Simulation summary

RPBE//rev-vdW-DF2 predicts that O2 adsorbed on Al/Cu-terminated η2-CuAl(001) (axes b < c < a) (remark: the same calculation in rev-vdW-DF2 missed its lab check on binding energies; some starts fell apart, so it may be short-lived) has an adsorption Gibbs free energy ΔG_ads(T, p) at T = 200 °C and p = 10 Pa, harmonic approximation of -1.62 eV, an adsorption Gibbs free energy ΔG_ads(T, p) at T = 300 °C and p = 10 Pa, harmonic approximation of -1.38 eV and an adsorption Gibbs free energy ΔG_ads(T, p) at T = 400 °C and p = 10 Pa, harmonic approximation of -1.14 eV.
DD-PBE0 on HSE06 geometries gives Co on Si's site in 3C-SiC [F-43m] (3C polytype, charge 0, spin 1/2, about Cs symmetry, nucleus: Si with 4 C at 1.88 to 1.90 Å, 3.08 Å from the atom with the most spin, mean of 2 alike, the higher in isotropic coupling's size of 2 such) a N↑ − N↓ in the atom's Voronoi cell of 0.001 electrons.
HSE06 (partly with r2SCAN force constants) + T-matrix and Boltzmann transport gives Ce on Ga's site in ZnInGaO4 [R3m] (ordered model, charge +1, no free-carrier scattering, 1e20 defects/cm³, averaged over directions) (remark: the same calculation in r2SCAN missed its lab check on dopants that give free carriers; the real, disordered material conducts heat much less well) a lattice thermal conductivity κL at 300 K in the mass-only approximation for defect scattering of 23.0 W/(m K).
rev-vdW-DF2 gives the reaction Si2Cl6* → 2 SiCl3* on Si-terminated CoSi2(111) precovered with 1.8 PF3 per nm² (periodic surface cell of 1.12 square nanometres) (remark: this method missed its lab check on clean surfaces' barriers; a lower path, on which other bonds change too, may exist; only an estimate, as no saddle converged) a forward barrier Ea,fwd, referenced to the adsorbed reactant of 2.04 eV and a transition-state energy referenced to the vapor-phase reactant of 1.43 eV.
one-shot HSE06 on r2SCAN+rVV10 orbitals and geometries predicts that a free-standing ZrO2 slab (parent phase: polar orthorhombic Pca21, orientation: (011), cation layers: 8) (P ∥ c, 5 H2O(ads) per face, 38 Å² cell) (remark: the same calculation in r2SCAN+rVV10 missed its lab check; includes the effect of the field from its faces' net charge; the bare film is only metastable) has a total-energy change on adsorption per H2O added to the pristine slab (negative if stabilizing) of -0.946 eV.
HSE06 on r2SCAN geometries gives an O atom (bonded to 2 Ga and 1 Zn; 3.38 Å from the defect) at interstitial H (charge +1; as a hydroxyl; nearest metals Ga at 2.3 Å, Ga at 2.4 Å, Ga at 2.7 Å, Ga at 2.9 Å and Ga at 3.0 Å) in amorphous Ga-Zn oxide (Ga:Zn = 5:1) (remark: such values missed their lab check; a learned potential made the glass; the sign means little, as η is near 1) an oxygen-17 quadrupolar coupling C_Q of -4.91 MHz.
r2SCAN+rVV10 gives a Mg atom (bonded to 6 C, and to N of the surface) of intact adsorbed MgCp2 on clean TiN(100) (surface concentration Γ = 0.86 nm⁻²) (remark: partly dissociated, with a bond stretched by over 18%) a shortest Mg-C bond distance of 2.33 Å, a largest bond length d(Mg–C) of 2.39 Å, a Mg(adsorbate)-N(surface) bond distance of 2.07 Å and a z coordinate relative to the highest non-hydrogen atom of the slab without adsorbate of 2.2 Å.
HSE06 gives an Ag–Na defect pair (Ag_Zn–Na_Zn) in zincite (zinc monoxide) (most stable geometry for each charge state) (remark: it may have changed its form; not checked against measurements) a (0/-1) charge transition level above the VBM at +2% biaxial strain in the (001) plane of 0.686 eV.